When ZrReS2Te2 (P-6m2) is calculated with PBE, the density of states N(E) averaged over approximately E$_F$ ± 0.2 eV is 0.793 states/eV per atom, the spin polarization ratio near the Fermi energy is 12.33 % and the maximum local spin moment is 0.374 μB.
We ran LDA on rock salt AgF ((110) plane strained biaxially by -0.5%) (remark: doubtful) and found that its density of states N(E) averaged over approximately E$_F$ ± 0.2 eV is 0.268 states/eV per atom.
When W4VN5 (I4/m) is calculated with LDA, the density of states N(E) averaged over approximately E$_F$ ± 0.2 eV is 0.564 states/eV per atom, the spin polarization ratio near the Fermi energy is 54.79 % and the maximum local spin moment is 1.637 μB.
We ran PBE on orthorhombic Ni$_2$PtPd (#47) and found that its density of states N(E) averaged over approximately E$_F$ ± 0.2 eV is 1.517 states/eV per atom, its spin polarization ratio near the Fermi energy is -65.79 % and its maximum local spin moment is 0.762 μB.
When trigonal WMoN$_2$ (#164) (uniaxially strained by +1.5% along [0001]) is calculated with AM05, the density of states N(E) averaged over approximately E$_F$ ± 0.2 eV is 0.465 states/eV per atom and the average electron speed at the Fermi level is 7.150 10⁵ m/s.
When Ge2Mo3C3Sn2 (P3m1) is calculated with vdW-DF-cx, the density of states N(E) averaged over approximately E$_F$ ± 0.2 eV is 0.521 states/eV per atom.
We ran TPSS on orthorhombic Hf$_4$C$_3$N (#65) (uniaxially strained by +3% along [100]) and found that its density of states N(E) averaged over approximately E$_F$ ± 0.2 eV is 0.165 states/eV per atom.
When trigonal Ag$_2$Al$_3$ (#164) (uniaxially strained by -1.5% along [0001]) is calculated with r2SCAN+D4, the density of states N(E) averaged over approximately E$_F$ ± 0.2 eV is 0.267 states/eV per atom.
We ran PBE on orthorhombic MnAu$_3$ (#65) (remark: not the ground state) and found that its density of states N(E) averaged over approximately E$_F$ ± 0.2 eV is 0.428 states/eV per atom, its average electron speed at the Fermi level is 5.940 10⁵ m/s, its spin polarization ratio near the Fermi energy is -28.50 % and its maximum local spin moment is 3.832 μB.
When cubic PdSi (#198) is calculated with AM05, the density of states N(E) averaged over approximately E$_F$ ± 0.2 eV is 0.334 states/eV per atom.
When Sr2MnPtO6 (P4/mmm) is calculated with LDA (VWN), the density of states N(E) averaged over approximately E$_F$ ± 0.2 eV is 0.603 states/eV per atom and the spin polarization ratio near the Fermi energy is 28.86 %.
When orthorhombic HfZr$_2$TiN$_4$ (#25) ((001) plane strained biaxially by -2%) is calculated with PBE, the density of states N(E) averaged over approximately E$_F$ ± 0.2 eV is 0.258 states/eV per atom.